Calculated properties

Formula  Symmetry  Theory  E_f [eV/atom]  measured
CoNbSe2  P21/c  r2SCAN+rVV10  -0.63  -
tetragonal VReF6 (vanadium rhenium fluoride)  P4/mmm, #123  r2SCAN+U  -2.53  -
tetragonal Pu-Ru-Hg compound Pu3Ru2Hg  P4/mmm, #123  DFT-PBE  -0.16  -
monoclinic Zr3Te2S2Cl4  P2, #3  HSEsol  -1.64  -
tetragonal KNiCuP2 (potassium nickel copper phosphide)  P4/nmm, #129  DFT-r2SCAN  -0.40  -
orthorhombic LiNbO3 (lithium niobium oxide)  Cmcm, #63  r2SCAN+rVV10  -2.78  LiNbO3 (R3c): formation enthalpy = -1338 kJ/mol
hexagonal La-Ni-Be compound LaNi4Be  P6/mmm, #191  DFT-r2SCAN  -0.30  -
orthorhombic LaCrOS2  Pnma, #62  r2SCAN+rVV10  -2.33  -
monoclinic K2CoI3Br  P2_1, #4  r2SCAN+U  -1.19  -
tetragonal ZnInGaTe4 (zinc indium gallium telluride)  I-4, #82  DFT-HSE06  -0.50  -
trigonal HgCd2F6 (mercury cadmium fluoride)  P-3m1, #164  DFT-HSE06  -2.04  -
CsMgSbF6  F-43m  DFT-HSE06  -2.82  -